r²SCAN+rVV10 predicts that initially bare hexagonal La2O3(0001), after adsorbing 1.7 HCl per nm² (1.20 nm² cell) has a vacuum-referenced VBM of the slab's upper half of -5.98 eV and a LUMO level of the upper half of the slab relative to vacuum of -1.82 eV.

harmonic transition-state theory on rev-vdW-DF2 predicts that the reaction RhCp(CO)2* + O* → Rh(CO)2* + cyclo[CH(O)CHCHCHCH]* on Rh(111) (remark: this method missed its lab check on barriers; a ligand is bound by another atom than usual; only an estimate, as no saddle converged) has a common logarithm of the rate constant of the back reaction in s⁻¹ per site, at 300 °C and unit coverages of -1.1.

HSE06 on r²SCAN geometries predicts that an In atom (neighbours O at 2.01, 2.06 and 2.08 Å; nearest metal In at 2.99 Å; 2.94 Å from the defect) with the most spin in its sphere at an O vacancy holding one H (charge 0; as H on metal; the missing O was bonded to 3 In; nearest metals In at 2.1 Å, In at 2.2 Å, In at 2.8 Å, In at 2.9 Å and In at 3.5 Å) in In-Zn-O in the amorphous phase (In:Zn at. ratio 2:1) (remark: a learned potential made the glass; the structure isn't a minimum in HSE06; this form is never the stable one in HSE06) has a site-projected s spin magnetisation (PAW sphere) of 0.070 electrons, an α minus β p-electron population in the atom's PAW sphere of 0.072 electrons and a d contribution to the atomic spin moment inside the PAW sphere of 0.011 electrons.

r²SCAN molecular dynamics gives the recoil ejection of Ga from the surface of pristine (110) facet of In<sub>0.5</sub>Ga<sub>0.5</sub>As (kick 25° from the outward normal at a random open azimuth to the Ga atom, which has 3 Ga-As bonds to the surface and lies 0.84 Å below the highest atom, 1.46 nm² cell at 0 K, one trajectory after a recoil of 7.027 eV) an outward z-displacement of Ga at time 119.77 fs of 3.53 angstrom, an outward z-displacement of Ga at time 145.83 fs of 4.05 angstrom, an outward z-displacement of Ga at time 173.98 fs of 4.53 angstrom and an outward z-displacement of Ga at time 207.86 fs of 5.06 angstrom.

r²SCAN ΔSCF on r²SCAN+rVV10 geometries gives a Cl atom (in ClMoO2; bonded to Mo; accepting 2 H bonds from N) of the adsorbed product of the step N-H* + MoO2Cl2 → N-MoO2Cl* + HCl on θ-TaN(0001), with a full layer of NH in the places of the next N (coverage 1.12 per nm²) (remark: not checked against measurements; an idealized termination; the program warned about the relaxation's electronic state; the slab is probably too thin, so it may be 0.4 eV off; the product may have lower forms) a ΔBE(Cl 2p3/2) vs. Cl bonded to Mo in MoO<sub>2</sub>Cl<sub>2</sub>(g) (adsorbate-free surface work function Φ added) of -4.53 eV, a Cl 2p3/2 BE shift, initial-state part (adsorbate-free surface WF added, reference: Cl bonded to Mo in gas-phase MoO<sub>2</sub>Cl<sub>2</sub>) of -2.56 eV and a Cl 2p3/2 BE shift due to final-state effects, referenced to Cl bound to Mo in MoO<sub>2</sub>Cl<sub>2</sub> vapor (WF of the adsorbate-free surface added to the BE) of -1.97 eV.

r²SCAN ΔSCF gives an O atom (neighbours Ga at 1.85 Å (which has 4 O), Ga at 1.87 Å (4 O), In at 2.21 Å (5 O); 3.74 Å from the defect) at an O vacancy holding one H (charge +1; as H on metal; the missing O was bonded to 1 In and 2 Ga; nearest metals Ga at 1.8 Å, Ga at 1.9 Å, In at 2.1 Å, Ga at 3.0 Å and Ga at 3.3 Å) in In-Ga-O in the amorphous phase (In:Ga at. ratio 1:2) (remark: not checked against measurements; a learned potential made the glass; without the cell's charged background, about 0.2 eV higher per unit of positive charge) a ΔBE(O 1s) relative to the O mean in the defect-free film of 0.35 eV.

LAK with a full core hole on r²SCAN geometries predicts that an O atom (of a hydroxyl; neighbours Zn at 2.02 Å (which has 4 O), In at 2.16 Å (5 O), In at 2.34 Å (6 O); H at 1.010 Å; 1.01 Å from the defect) at interstitial H (charge +1; as a hydroxyl; nearest metals Zn at 2.4 Å, Zn at 2.6 Å, Zn at 2.6 Å, In at 2.7 Å and In at 2.8 Å) in In-Zn-O in the amorphous phase (In:Zn at. ratio 1:2) (1 eV broadening, energy scale calibrated to ZnO's measured peak) (remark: not checked against measurements; a learned potential made the glass) has an O K-edge σ<sub>abs</sub> at peak 1 of 2 of 0.75 Mb and an O K-edge absorption cross section at the 2nd of 2 peaks of 1.63 Mb.

PBE0-D3(BJ)/SMD//B3LYP-D4 gives the aqueous oxidation of the Si-Si bond of Si(OH)3-SiH2PH2 (a cluster model of phosphorus-doped silicon) by H2O2 (3 further explicit waters, etchant at 1 mol/L, multistep oxidation) (remark: this method missed its lab check) a Gibbs free energy barrier at 25 °C (largest rise from the reactants or any preceding minimum) of 91.6 kJ/mol and a log10 of the per-bond transition state theory rate in s⁻¹ at 25 °C in 1 M etchant of -3.3.